Simulation summary

rev-vdW-DF2 gives the band of the bend of SiH bonded to three Si (4 modes per cell) at the reacting site before the step Si-H* + HfI4 → Si-HfI3* + HI on H-terminated Si(100)-(2×1) (one H per dimer atom) (computational cell 1.2 nm² in area) (remark: not checked against measurements) an infrared intensity I⊥ (per cell, field perpendicular to the surface plane) of 0.4 km/mol. PBEsol predicts that the band of the symmetric Si-C stretch of CH3 bonded to Si (mixed with the rock of CH3 bonded to Si; motion of the slab's own bonds; one mode per cell) on amorphous SiO2 with 4.1 Si-CH3 per nm² (computational cell 1.5 nm² in area) (remark: not checked against measurements; one small patch, and a learned potential made the glass; less sure, as it couples to atoms that were held) has an infrared intensity I⊥ (per cell, field perpendicular to the surface plane) of 2.5 km/mol.